| Compound | Space group | Case | Theory | Remark | Average outward relaxation of the first-neighbor shell around the defect [Å] | Maximum host-atom displacement [Å] |
|---|---|---|---|---|---|---|
| Sn$_2$Pt$_2$S$_7$Te | Cm, no. 8 | neutral antisite tin on the platinum sublattice (SnPt), 24-site supercell | hybrid DFT (HSE06) | - | 0.169 | 0.203 |
| Pd$_3$S$_4$ | Fd$\bar{3}$m, no. 227 | neutral antisite sulfur on the palladium sublattice (SPd) (6-fold site), 56-site supercell | DFT (r2SCAN) | - | 0.014 | 0.059 |
| Cd5Se3Te2 | I-4m2 | neutral Se vacancy (site 2 of 2), 30-atom cell | DFT-PBEsol | - | -0.266 | 0.853 |
| UNiGa5 | P4/mmm | neutral Ni-on-Ga antisite (12-fold site), 28-atom cell | DFT-PBEsol | not the ground state | -0.056 | 0.088 |
| Mg$_4$RhGa | I4/mcm, no. 140 | neutral missing gallium atom (VGa), 24-site supercell | DFT (r2SCAN) | - | -0.043 | 0.238 |
| MgCd$_5$STe$_5$ | P3m1, no. 156 | neutral antisite cadmium on the tellurium sublattice (CdTe) (site 1 of 5), 36-site supercell | DFT (r2SCAN) | - | -0.008 | 0.220 |
| In$_4$Al$_2$P$_5$Sb | P1, no. 1 | neutral missing indium atom (VIn) (site 3 of 4), 48-site supercell | DFT (r2SCAN) | - | -0.199 | 0.327 |
| Cs$_2$TeO$_2$F$_4$ | C2/m, no. 12 | neutral missing cesium atom (VCs), 36-site supercell | DFT (r2SCAN) | - | 0.053 | 0.252 |
| Ta2NbWS8 | P3m1 | neutral W vacancy, 48-atom cell | r2SCAN+rVV10 | - | 0.074 | 0.115 |
| In$_7$GaTe$_2$Se$_6$ | P3m1, no. 156 | neutral missing indium atom (VIn) (site 6 of 7), 48-site supercell | r2SCAN+D3(BJ) | - | -0.752 | 1.366 |
| La$_2$Ag$_2$SiSn | P3m1, no. 156 | neutral missing silicon atom (VSi), 24-site supercell | DFT-PBEsol | - | 0.069 | 0.910 |
| MgCd$_2$S$_2$Te | P3m1, no. 156 | neutral missing cadmium atom (VCd) (next to 4 S), 24-site supercell | DFT (r2SCAN) | - | -0.021 | 0.193 |
| Hf$_4$MoC$_3$N$_2$ | R$\bar{3}$m, no. 166 | neutral missing carbon atom (VC) (next to 6 Hf), 30-site supercell | DFT (r2SCAN) | - | 0.089 | 0.093 |
| Sc$_2$C$_3$N$_6$ | C2/m, no. 12 | neutral missing scandium atom (VSc), 33-site supercell | DFT (r2SCAN) | - | 0.212 | 0.350 |
| Ti$_2$MoPd | Fm$\bar{3}$m, no. 225 | neutral missing palladium atom (VPd), 32-site supercell | DFT (r2SCAN) | - | -0.082 | 0.082 |
| Ga$_8$N$_7$P | Cm, no. 8 | neutral missing gallium atom (VGa) (site 4 of 6), 32-site supercell | DFT (r2SCAN) | - | -0.655 | 1.952 |
| BaAg$_2$AlSe$_4$ | I222, no. 23 | neutral missing aluminum atom (VAl), 32-site supercell | DFT (r2SCAN) | - | -0.463 | 0.708 |
| TiMnFePt | F$\bar{4}$3m, no. 216 | neutral missing manganese atom (VMn), 32-site supercell | DFT-PBEsol | - | -0.015 | 0.039 |
| Ti$_2$NbMn$_3$ | P4/mmm, no. 123 | neutral missing manganese atom (VMn) (next to 4 Nb and 4 Ti), 24-site supercell | DFT (r2SCAN) | doubtful | -0.044 | 0.065 |
| La$_2$CoZnBi | P4/mmm, no. 123 | neutral antisite bismuth on the cobalt sublattice (BiCo), 30-site supercell | DFT-PBEsol | - | 0.246 | 0.258 |
| Ti$_2$IrGe$_2$ | P4/mnc, no. 128 | neutral missing iridium atom (VIr), 40-site supercell | DFT (r2SCAN) | - | -0.168 | 0.257 |
| MgCd3O4 | Cmmm | neutral Cd vacancy (site 1 of 2), 32-atom cell | DFT (r2SCAN) | - | 0.151 | 0.153 |
| Mn$_6$CoPt | P4/mmm, no. 123 | neutral antisite platinum on the cobalt sublattice (PtCo), 32-site supercell | DFT-PBEsol | doubtful | 0.059 | 0.063 |
| Zr$_2$Pt$_3$NiSi$_4$ | P$\bar{4}$m2, no. 115 | neutral missing nickel atom (VNi), 40-site supercell | DFT (r2SCAN) | - | -0.104 | 0.106 |